DFT results

* monoclinic Fe6PtNi2 (C2/m, No. 12): DFT-r2SCAN net magnetic moment 2.06 μB per atom
* orthorhombic MnPt2Zn8 (0 0 1) (Immm, No. 71), d_slab = 10.5 Å: SOGGA (remark: not the ground state) net magnetic moment 0.27 μB per atom
* trigonal Fe9PtPd2 (0001) (P-3m1, No. 164), d_slab = 6.4 Å: PBEsol+SOC net magnetic moment 2.19 μB per atom
* orthorhombic Fe11Si (0 1 0) (Cmmm, No. 65), d_slab = 11.8 Å: DFT-r2SCAN net magnetic moment 2.39 μB per atom
* U2SbN2 (I4/mmm), (101) surface, 7.3 Å film: DFT-r2SCAN net magnetic moment 0.60 μB per atom
* cubic MoCr (0 0 1) (Fd-3m, No. 227), d_slab = 12.0 Å: DFT-PBEsol (remark: doubtful) net magnetic moment 0.38 μB per atom
* rhombohedral Fe4PtNi3 (11-20) (R3m, No. 160), d_slab = 5.1 Å: DFT-PBEsol (remark: doubtful: the cells may differ in a second way, such as a distortion that only some of them made, so their differences needn't come from the stated change) net magnetic moment 1.69 μB per atom
* CaCo4As2 (P42/mnm), (100) surface, 14.4 Å film: DFT-PBEsol net magnetic moment 0.28 μB per atom
* PtZn5Co3 (Imm2): DFT-r2SCAN net magnetic moment 0.46 μB per atom
* rhombohedral Ir3RhCo4 (11-20) (R3m, No. 160), d_slab = 5.3 Å: DFT-r2SCAN net magnetic moment 1.17 μB per atom
* monoclinic Ti5MnIr6 (0 0 1) (P2/m, No. 10), d_slab = 13.2 Å: HISS (remark: not the ground state) net magnetic moment 0.34 μB per atom
* tetragonal V5MnFe4 (1 1 0) (P4/mmm, No. 123), d_slab = 6.0 Å: DFT-r2SCAN (remark: doubtful) net magnetic moment 0.18 μB per atom